Calculated properties

amorphous Ga2O3 (a-Ga2O3), O atom (bonded to 3 Ga; 2.10 Å from the defect) at an O vacancy holding two H (charge +2; as one H on metal and a hydroxyl; the missing O was bonded to 3 Ga; nearest metals Ga at 1.8 Å, Ga at 1.9 Å, Ga at 2.3 Å, Ga at 3.0 Å and Ga at 3.7 Å) | r²SCAN (remark: such values missed their lab check; a learned potential made the glass) | ¹⁷O quadrupolar coupling constant C_Q: 5.94 MHz | quadrupolar asymmetry parameter ηQ: 0.11